Computed values

formula & method & result \\
\hline
Si diffusion step along the Si(I)-O-Si(IV) linkage at the Si(110)-SiO2 boundary strained by -0.1% (structure A, across 8, 135° Si-O-Si angle) & HSE06 (CP2K, on a learned potential's structure) & E_f (relative to the atom in c-Si) 2.74 eV; E_mig 1.91 eV \\
Si(0)-Si(+3)-O diffusion step of Ga at the (110)-oriented Si/SiO2 interface (structural model A, entry no. 34, 2.42 Å Si-Si bond, 143° Si-O-Si angle) & HSE06 & E_f (relative to the atom in c-Si) 2.15 eV; E_final − E_initial for the jump 0.350 eV; E_mig 1.74 eV \\
oxygen migration along the O–Si⁴⁺–O path in a-SiO2 (model D, site 80, Si–O–Si angles 128° and 124°) & HSE06 & E_f (relative to the atom in c-Si) 4.17 eV \\
Si⁰→Si¹⁺→O diffusion step of antimony at the (001)-oriented Si/SiO2 boundary (interface model B, entry no. 66, Si–Si = 2.44 Å, Si–O–Si = 167°) & r²SCAN (CP2K, relaxed, cutoff ry: 1200, force limit: 0.1, spin orbit: False) & E_f (relative to the atom in c-Si) 1.28 eV \\
P hopping along Si³⁺-O-Si³⁺ at a Si(001)/SiO2 interface, model B (across 6: Si-O-Si 137°) & HSE06 & E_f (relative to the atom in c-Si) 3.95 eV; E_final − E_initial for the jump 0.280 eV; E_mig 0.28 eV \\
Si(0)-Si(III)-O hop of C at the interface of (110) silicon with SiO2 (structural model H, entry 38, 2.33 Å Si-Si bond, 137° Si-O-Si angle) & HSE06 & E_f (relative to the atom in c-Si) 0.36 eV; E_final − E_initial for the jump 3.95 eV; E_mig 4.26 eV \\
As atom jumping along the 146° Si³⁺–O–Si³⁺ linkage at site 21 of a roughened Si(001)–SiO2 interface & r²SCAN (CP2K, relaxed, arrangements: 3, cutoff ry: 1400, spin orbit: False) & E_f (relative to the atom in c-Si) 4.20 eV \\
germanium migrating across the O–Si(IV)–O unit around site 9 in SiO2 glass (model A, 123° and 127° Si–O–Si bridges) & r²SCAN (CP2K, relaxed) & E_f (relative to the atom in c-Si) 3.59 eV \\